Within HSE06, Ti5Ru3 [P4/mmm] is found to have a calculated bandgap of 0.00 eV. A15 V₃Pd (under uniaxial strain of +0.5% in the [111] direction) was studied in HSE06, where its calculated bandgap equals 0.00 eV. In the lab, unstrained V3Pd (A15, Pm-3n) shows a band gap of 0 eV (a metal, no gap). Ga2Al2BAs5 [P1] (P1 order with 63% unlike pairs) was studied in PBEsol (remark: doubtful: it relaxed to a cell whose proportions differ from the given one's by over 8%), where its volume equals 20.9 Å^3/atom. Within r2SCAN, HfNiGe₂ [Pmn2₁] (under biaxial strain of -3% in the (100) plane) is found to have an a-axis length of 3.968 Å, a b-axis lattice constant of 5.887 Å, a cell parameter along the c axis of 5.275 Å, a D_calc of 10.31 g/cm^3, a mean NN distance of 2.467 Å and a shortest bond length from Ge to its first coordination sphere of 2.413 Å. Ti₂Co₃Zn [R-3m] was studied in SevenNet-l3i5 (machine-learned potential), where its elastic stiffness constant C44 equals 46.87 GPa, its Voigt-Reuss-Hill Poisson ratio ν_VRH equals 0.353, its longitudinal sound velocity v_l (polycrystalline) equals 6.138 km/s, its transverse wave speed c_T in a polycrystalline solid equals 2.923 km/s and its Debye temperature from elastic constants equals 417.8 K. CaHfSiGeO₇ [P1] was studied in DD-PBE0, where its calculated bandgap equals 7.56 eV. HfAlIr₂ [Fm-3m] was studied in r2SCAN+rVV10, where its volume equals 15.5 Å^3/atom. ilmenite-type lithium metaniobate (under uniaxial strain of +1.5% in the [1-100] direction) was studied in mBEEF (remark: doubtful), where its orientationally averaged effective hole mass (harmonic average) equals 1.873 m0. Within PBEsol, CaIn₂SiO₆ [Cc] (under biaxial strain of -3.6% in the (001) plane) is found to have a CBM effective mass of 0.33 m0. Within r2SCAN, CrNi₃S₄ [P-43m] is found to have a volume of 17.3 Å^3/atom. MnPt2Li [Fm-3m] was studied in MACE-MPA-0 (machine-learned potential) (remark: not the ground state), where its K_0 equals 145 GPa. Pd₂PtCu₅ [Cmmm] was studied in PBEsol, where its volume equals 12.8 Å^3/atom. SrLiSn [P-6m2] was studied in PBEsol, where its volume equals 27.5 Å^3/atom. Within MACE-MPA-0 (machine-learned potential), CoAu₃ [I4/mmm] (remark: not the ground state) is found to have a volume of 16.5 Å^3/atom. TaRuFeIn [F-43m] was studied in PBEsol, where its K_0 equals 232 GPa. Within TASK, AgCuIn2Te4 [I-42m] is found to have an orientationally averaged effective hole mass (harmonic average) of 0.195 m0.